Computed values

Task: estimate the PET-OMat-S (machine-learned potential) result for CoNiCuAl₂ (space group P3m1, No. 156).
Answer: ΔHf -0.3 eV atom⁻¹

Task: estimate the PET-MAD-S 1.6 (machine-learned potential) result for Ag₂ZnAsS₄ (space group I4̄, No. 82).
Answer: ΔHf -0.3 eV atom⁻¹

Q: What does SevenNet-l3i5 (machine-learned potential) give for Sr₂CeAu₆Ge₆ (space group Fmmm, No. 69)?
A: The ΔHf is -0.5 eV atom⁻¹.

Task: estimate the SCAN+rVV10 result for IrIn₃ (space group Pnma, No. 62) (remark: doubtful: it includes the strain energy of another functional's geometry).
Answer: ΔHf -0.3 eV atom⁻¹

Task: estimate the MACE-MPA-0 (machine-learned potential) result for ZrTiSn (space group P6̄2m, No. 189).
Answer: ΔHf -0.4 eV atom⁻¹

Q: What does vdW-DF3-opt2 give for V₂PtSi₂ (space group P4/mbm, No. 127)?
A: The ΔHf is -0.5 eV atom⁻¹.

Task: estimate the hybrid DFT (HSE06) result for Fe2PtPdNi2 (space group P4/mmm) (remark: doubtful: it includes the strain energy of another functional's geometry).
Answer: ΔHf -0.2 eV atom⁻¹

Q: What does hybrid DFT (HSE06) give for MgNi4P2 (space group R-3m) (remark: doubtful: it includes the strain energy of another functional's geometry)?
A: The ΔHf is -0.5 eV atom⁻¹.

Task: estimate the PET-OMat-S (machine-learned potential) result for NbVB (space group I4/mmm, No. 139).
Answer: ΔHf -0.5 eV atom⁻¹

Task: estimate the DFT (r2SCAN) result for Ni₅CuAl₄ (space group P4/mmm, No. 123).
Answer: ΔHf -0.5 eV atom⁻¹

Q: What does r²SCAN+SOC give for Y4RuPt3 (space group P4/mmm) (remark: doubtful: it includes the strain energy of another functional's geometry)?
A: The ΔHf is -1.0 eV atom⁻¹.

Q: What does mBEEF give for PtCu₈ (space group I4/mmm, No. 139) (remark: doubtful: it includes the strain energy of another functional's geometry)?
A: The ΔHf is -0.1 eV atom⁻¹.

Task: estimate the PET-OMAD-S (machine-learned potential) result for MgIn₂ (space group Cm, No. 8).
Answer: ΔHf -0.1 eV atom⁻¹

Q: What does BEEF-vdW give for Sr2PtSn6 (space group P-3m1) (remark: doubtful: it includes the strain energy of another functional's geometry)?
A: The ΔHf is -0.4 eV atom⁻¹.

Task: estimate the DFT (r2SCAN) result for an atomically thin sheet of ordered ZrSe₀.₅Te₁.₅ (space group Pm, No. 6) (1-layer-thick film) (remark: doubtful: it includes the strain energy of another functional's geometry).
Answer: ΔHf -1.2 eV atom⁻¹

Q: What does hybrid DFT (HSE06) give for TlNbOF4 (space group C2) (remark: doubtful: it includes the strain energy of another functional's geometry)?
A: The ΔHf is -2.8 eV atom⁻¹.

Q: What does DFT (r2SCAN) give for CoPtNi₅ (space group R3m, No. 160) (remark: doubtful: it includes the strain energy of another functional's geometry)?
A: The ΔHf is 0.0 eV atom⁻¹.

Q: What does DFT (r2SCAN) give for Ba₂La₂Zr₃TiN₁₀ (space group I4mm, No. 107)?
A: The ΔHf is -1.4 eV atom⁻¹.

Q: What does rev-vdW-DF2 give for TiPdAu₂ (space group Pmmn, No. 59) (remark: doubtful: it includes the strain energy of another functional's geometry)?
A: The ΔHf is -0.5 eV atom⁻¹.

Task: estimate the MS0 result for ordered Ga₀.₃₇₅Al₀.₆₂₅Sb (space group R3m, No. 160) (remark: doubtful: it includes the strain energy of another functional's geometry).
Answer: ΔHf -0.2 eV atom⁻¹

Q: What does DFT (PBEsol) give for Ni₂Sn₃ (space group P6₃/mmc, No. 194)?
A: The ΔHf is -0.3 eV atom⁻¹.

Task: estimate the rev-vdW-DF2 result for Zn₄Sb₃PI₄ (space group Cm, No. 8).
Answer: ΔHf -0.4 eV atom⁻¹

Q: What does DFT (PBEsol) give for MgLa₂Co₂ (space group Immm, No. 71)?
A: The ΔHf is 0.0 eV atom⁻¹.

Task: estimate the mBEEF result for BeZnTe2 (space group Pmc21).
Answer: ΔHf -0.5 eV atom⁻¹